Computed values

We ran DD-PBE0 on HSE06 geometries on the point defect Pd_Sn in cassiterite (O2Sn) (charge -1, spin 1/2, about C2h symmetry, nucleus: Sn with 6 O at 2.00 to 2.08 Å, 3.19 Å from the atom with the most spin, mean of 2 alike) (remark: the isotropic part lacks core polarization) and found that its isotropic ¹¹⁹Sn hyperfine coupling a is 91.4 MHz and its axial ¹¹⁹Sn hyperfine coupling b (A∥ = a + 2b) is -5.73 MHz.